Formula & Space group & Theory & Calculated direct gap E$_{g}$^dir [eV] \\
\hline
NaGa(CO$_{3}$)$_{2}$ & R$\bar{3}$ & HSE06 & 6.78 \\